Within r2SCAN, substitutional Cd on the Mg site (Cd_Mg) in C15 Mg2La (site fraction 1/16) is found to have a ΔE_sub of -0.52 eV.
Within r2SCAN+D3(BJ), a neutral missing Hf atom (v_Hf) in hafnium niobium sulfide HfNbS4 [P-3m1] (24-atom simulation cell) is found to have an average outward displacement of the defect's nearest neighbors of 0.029 Å and a largest displacement magnitude among host-lattice atoms of 0.038 Å.
Within PBE0@PBE, a two-dimensional (2D) nanosheet of Bi2Sb2SeSTe4 [Cm] (thickness 1 layer) (remark: doubtful) is found to have a valence band maximum below the vacuum level of 6.11 eV.
In substituting for Ge in CdGeP2 [R3m] (1 in 7) was studied in rev-vdW-DF2, where its mean density of states in a window of roughly ±0.4 eV centred on E_F equals 0.235 states/eV per atom.
Experimentally, Pd (fcc, Fm-3m) has a mean surface energy of 2.1 J/m². Within PBEsol, a (111) slab of Pd [Fm-3m] (4.5 Å slab) is found to have a surface formation energy of 1.66 J m-2.
A (101) slab of Rh-Pt compound RhPt [P4/mmm] (15.8 Å slab) was studied in LDA, where its calculated band gap E_g equals 0.00 eV.
A sheet of InGaSe2 [R3m] (1 layer) was studied in TPSS, where its calculated direct band gap equals 1.839 eV.
A (100) slab of Rh-Cu-Al compound RhCuAl4 [I422] (6.0 Å slab) was studied in PBE (remark: doubtful), where its mean density of states in a window of roughly ±0.2 eV centred on E_F equals 0.403 states/eV per atom.
Substitutional Sb on the Se site (Sb_Se) (site 3 of 5) in Pt3SSe5 [P3m1] (with 20% antimony) was studied in SCAN, where its mean density of states in a window of roughly ±0.4 eV centred on E_F equals 0.257 states/eV per atom.
A two-dimensional (2D) nanosheet of magnesium zinc iodide MgZnI4 [P2/m] (2L) was studied in HSE06@PBE, where its calculated band gap E_g equals 2.86 eV.
the tantalum niobium nitride Ta3NbN4 [C2] was studied in r2SCAN, where its enthalpy of formation equals -1.32 eV/atom.
A (100) slab of thorite (ThSiO4) (10.7 Å slab) was studied in r2SCAN, where its surface formation energy equals 0.91 J m-2.
A two-dimensional (2D) nanosheet of beta-GaS [P63/mmc] (4L) was studied in PBE0@PBE, where its conduction band minimum below the vacuum level equals 3.42 eV.
The (001) surface of Ni3Al4 [C2/m] (4.6 Å film) was studied in PBEsol, where its work function φ equals 4.50 eV.
the titanium vanadium oxide TiVO4 [P-421m] was studied in vdW-DF-cx (remark: doubtful: it includes the strain energy of another functional's geometry), where its enthalpy of formation equals -2.95 eV/atom.
Within PBEsol+D3, CaAl2Si2 [P-3m1] is found to have a mean density of states in a window of roughly ±0.2 eV centred on E_F of 0.148 states/eV per atom.